{"compound": "tetragonal YCu2Sb2S2O4", "space_group": "#139", "system": "neutral Sb antisite on the Cu site, 44-atom cell, from the pure elements", "method": "rVV10", "energy of formation [eV]": 1.20}
{"compound": "Ti5V3C4", "space_group": "Cm", "system": "neutral C vacancy (site 3 of 4), 36-atom cell, from the pure elements", "method": "DFT-HSE06", "remark": "doubtful: it includes the strain energy of another functional's geometry", "energy of formation [eV]": 2.85}
{"compound": "hexagonal Ti4Ir3", "space_group": "#176", "system": "neutral Ir antisite on the Ti site (next to 5 Ir and 7 Ti), 28-atom cell, Ti-rich", "method": "BEEF-vdW", "remark": "doubtful: it includes the strain energy of another functional's geometry", "energy of formation [eV]": 1.21}
{"compound": "tetragonal MgSc2Al9", "space_group": "#123", "system": "neutral vacant Sc site, 48-atom cell, from the pure elements", "method": "PET-MAD-S 1.6 (machine-learned potential)", "energy of formation [eV]": 2.61}
{"compound": "orthorhombic Al3BP2As2", "space_group": "#25", "system": "neutral P antisite on the B site, 72-atom cell, from the pure elements", "method": "r²SCAN+D4", "remark": "doubtful", "energy of formation [eV]": 0.32}
{"compound": "monoclinic Cd3Hg2Se2Te3", "space_group": "#8", "system": "neutral vacant Te site (next to 4 Cd), 30-atom cell, from the pure elements", "method": "vdW-DF2", "remark": "doubtful: it includes the strain energy of another functional's geometry", "energy of formation [eV]": 1.03}
{"compound": "cubic Mg7TiH16", "space_group": "#225", "system": "neutral vacant Mg site (site 1 of 2), 24-atom cell, from the pure elements", "method": "DFT-r2SCAN", "energy of formation [eV]": 1.98}
{"compound": "monoclinic CaAu8Al4", "space_group": "#12", "system": "neutral vacant Al site, 26-atom cell, from the pure elements", "method": "DFT-r2SCAN", "energy of formation [eV]": 1.22}
{"compound": "VMo2NbSe8", "space_group": "P-6m2", "system": "neutral Mo vacancy, 36-atom cell, from the pure elements", "method": "PET-OMat-S (machine-learned potential)", "remark": "doubtful: it includes the strain energy of another functional's geometry", "energy of formation [eV]": 4.51}
{"compound": "tetragonal MgAl2Se4", "space_group": "#82", "system": "neutral Al antisite on the Mg site, 56-atom cell, from the pure elements", "method": "DFT (LDA)", "remark": "doubtful: it includes the strain energy of another functional's geometry", "energy of formation [eV]": 2.30}
{"compound": "rhombohedral BaCa2LaAg4", "space_group": "#166", "system": "neutral Ca antisite on the La site, 32-atom cell, from the pure elements", "method": "DFT-PBEsol", "energy of formation [eV]": 0.12}
{"compound": "NbVCo2Ge2", "space_group": "Pm", "system": "neutral V-on-Nb antisite (site 4 of 4), 48-atom cell, from the pure elements", "method": "DFT-r2SCAN", "energy of formation [eV]": 0.48}
{"compound": "orthorhombic HfPtGe", "space_group": "#62", "system": "neutral vacant Ge site, 24-atom cell, from the pure elements", "method": "rev-vdW-DF2", "remark": "doubtful: it includes the strain energy of another functional's geometry", "energy of formation [eV]": 1.77}
{"compound": "cubic LiScTl2F6", "space_group": "#225", "system": "neutral vacant Tl site, 40-atom cell, from the pure elements", "method": "DFT-HSE06", "remark": "doubtful: it includes the strain energy of another functional's geometry", "energy of formation [eV]": 3.47}
{"compound": "hexagonal Ti4GaAlN2", "space_group": "#187", "system": "neutral O at an interstitial site, 32-atom cell, from the pure elements", "method": "DFT-r2SCAN", "energy of formation [eV]": -3.38}
{"compound": "tetragonal Ti3Ta2NbRu6", "space_group": "#99", "system": "neutral Nb antisite on the Ti site (site 1 of 3), 24-atom cell, from the pure elements", "method": "AM05", "remark": "doubtful: it includes the strain energy of another functional's geometry", "energy of formation [eV]": 1.29}
{"compound": "monoclinic In5Al3P7Sb", "space_group": "#6", "system": "neutral Al antisite on the In site (site 2 of 5), 32-atom cell, from the pure elements", "method": "DFT-PBEsol", "energy of formation [eV]": -0.71}
{"compound": "hexagonal W2TiMoTe8", "space_group": "#187", "system": "neutral vacant Te site (site 4 of 4), 36-atom cell, from the pure elements", "method": "rev-vdW-DF2", "remark": "doubtful: it includes the strain energy of another functional's geometry", "energy of formation [eV]": 0.31}
{"compound": "trigonal TlMnSbI6", "space_group": "#149", "system": "neutral Li at an interstitial site, 27-atom cell, from the pure elements", "method": "DFT-HSE06", "remark": "doubtful: it includes the strain energy of another functional's geometry", "energy of formation [eV]": -0.46}
{"compound": "tetragonal MgTi4O8", "space_group": "#119", "system": "neutral vacant O site (3-fold site), 26-atom cell, from the pure elements", "method": "DFT-PBEsol", "energy of formation [eV]": 5.80}
{"compound": "monoclinic BSF", "space_group": "#11", "system": "neutral S self-interstitial, 24-atom cell, from the pure elements", "method": "DFT (LDA)", "remark": "doubtful: it includes the strain energy of another functional's geometry", "energy of formation [eV]": 1.34}
{"compound": "monoclinic Pb3Cd3S4Se2", "space_group": "#8", "system": "neutral S antisite on the Se site (next to 3 Cd and 1 Pb), 36-atom cell, from the pure elements", "method": "DFT (LDA)", "energy of formation [eV]": -0.30}
{"compound": "SrMg6Ga2", "space_group": "P4/mmm", "system": "neutral Sr vacancy, 36-atom cell, from the pure elements", "method": "BEEF-vdW", "remark": "doubtful: it includes the strain energy of another functional's geometry", "energy of formation [eV]": 2.87}
{"compound": "trigonal InAuNiSn", "space_group": "#156", "system": "neutral vacant Sn site (site 3 of 3), 36-atom cell, from the pure elements", "method": "DFT-r2SCAN", "remark": "doubtful", "energy of formation [eV]": 1.96}